When M-samarium tantalate is calculated with r²SCAN, the incompressibility is 157 GPa.
We ran HSE on Mg4Cd2SeS5 [P3m1] and found that its calculated direct band gap is 2.43 eV.
We ran r²SCAN on Sr₆CaBi₂F₁₀ [Cmmm] and found that its reflectance contrast between polarisations at 633 nm is 73 points, its mean imaginary relative permittivity ε″ due to interband transitions in the 800–2500 nm range is 0.1, its spectrally averaged (700–1350 nm) volume-normalised absorption of a small nanosphere in water is 43.0 μm² per μm³ and its spectrally averaged (400–700 nm) volume-normalised absorption of a small nanosphere in water is 4.5 μm² per μm³.
When RbYF4 [P4/mmm] (temperature: 300) is calculated with Boltzmann equation in PET-MAD, on a structure that the potential relaxed and DFT didn't, the direction-averaged lattice thermal conductivity at 300 K from the phonon BTE with a machine-learning interatomic potential is 4.26 W m⁻¹ K⁻¹, the maximum directional lattice thermal conductivity κ_lat at T = 300 K (BTE with MLIP force constants) is 4.77 W m⁻¹ K⁻¹, the phonon thermal conductivity κ_ph in the direction where it is lowest, from the Boltzmann equation with an ML potential at 300 K is 3.24 W m⁻¹ K⁻¹, the lattice thermal conductivity anisotropy ratio κ_max/κ_min at 300 K (BTE, machine-learned potential) is 1.47, the average lattice thermal conductivity without isotope scattering at 300 K from the Boltzmann transport equation with a machine-learned interatomic potential is 4.26 W m⁻¹ K⁻¹ and the average phonon linewidth as a percentage of frequency at 300 K from a BTE calculation with a machine learning potential (MLP) is 4.20 %.
When Cr₄RuC₄ [R3m] is calculated with r²SCAN, the calculated VBM–CBM gap is 0.00 eV.
We ran Boltzmann equation in r²SCAN on OsSi2S2 [P21/c] (temperature: 300) and found that its Tr(κ_L)/3 (r2SCAN, T = 300 K) is 26.2 W m⁻¹ K⁻¹, its lattice thermal conductivity along the least conductive direction at 300 K (BTE, r2SCAN) is 22.34 W m⁻¹ K⁻¹, its max-to-min anisotropy ratio of the phonon thermal conductivity at 300 K from r²SCAN BTE calculations is 1.30, its average phonon linewidth-to-frequency ratio at 300 K from the Boltzmann transport equation with r2SCAN is 0.41 % and its coherence fraction κ_C/(κ_P + κ_C) at 300 K from r2SCAN BTE calculations is 0.34 %.
When Li₂La₂Pr₄Ga [I4/mmm] is calculated with r²SCAN, the formation energy from the elements is -0.12 eV atom⁻¹.
We ran r²SCAN+U on tribarium tungstate [P-1] and found that its incompressibility is 98 GPa.
When MgGa₂Te₂Se₂ [C2] is calculated with HSE, the calculated direct band gap is 2.38 eV.
When AcRhO₃ [Pnma] is calculated with Meep, on r²SCAN with the gap of HSE06, the wire grid polarizer contrast ratio at 193 nm is 36.4 dB and the 193 nm transmittance as a wire-grid polarizer is 28 %.
We ran r²SCAN+rVV10 on NaTlBi₂ [P-3m1] and found that its D_calc is 8.07 g/cm^3, its energy relative to competing phases is 115 meV atom⁻¹, its cohesive energy is 2.23 eV atom⁻¹ and its D(E_F) is 0.172 per eV per atom.
When BaMgZn₁₂ [Fm-3c] is calculated with r²SCAN, the formation energy from the elements is -0.18 eV atom⁻¹.
We ran r²SCAN on a L12 Ni₃Ge(110) slab and found that its specific surface energy is 2.15 J m-2.
We ran r²SCAN+U on Ni₂(SeO₃)F₂ [Pnma] and found that its incompressibility is 92 GPa.
When Au₃NbTe₄ [Fmm2] is calculated with r²SCAN+rVV10, the formation energy from the elements is -0.17 eV atom⁻¹.
We ran linear response in r²SCAN on Nb₃S₄ [P6₃/m] (spin-orbit: if heavy) and found that its electron-phonon mass enhancement parameter λ is 0.79.
When the (110) surface of PtTe4 [P4/m] is calculated with r²SCAN+rVV10, the specific surface energy is 0.34 J m-2.
We ran G₀W₀@r²SCAN on CaMg2P2 [P-3m1] and found that its calculated difference between the direct and fundamental G0W0 band gaps without excitonic effects is 0.98 eV.
When the (11-26) surface of RhIrSe3 [R-3] is calculated with r²SCAN+rVV10, the specific surface energy is 1.21 J m-2.
When Sc₆ZrTe₉ [P-31m] is calculated with GGA-PBEsol, the volume per atom is 26.6 Å³/atom.
When a Mg₂Ti₃O₈(10-1) slab [P-1] is calculated with r²SCAN, the specific surface energy is 0.99 J m-2.
We ran r²SCAN+U on Cs₅Tl₃Ni₈Cr₁₂O₄₈ [R3] and found that its shear modulus is 36 GPa and its modulus of elasticity is 89 GPa.
When Li₂MgZnAs₂ [P-4m2] is calculated with a fit to the RPA's screening (on r²SCAN's bands), the screening wavenumber is 1.17 Å⁻¹.
When beta-selenium(IV) oxide is calculated with r²SCAN+rVV10, the highest principal lattice thermal conductivity (LTC) at 300 K from an r2SCAN phonon BTE calculation is 3.33 W m⁻¹ K⁻¹.